{"compound": "SbAs3Te6", "space_group": "#11", "method": "GLLB-SC", "calculated min. direct gap [eV]": 0.826}
{"compound": "Ga3BN2As2", "space_group": "#6", "method": "MACE-MPA-0 (machine-learned potential)", "remark": "without LO-TO splitting", "highest-frequency Γ mode without LO–TO splitting [cm-1]": 557}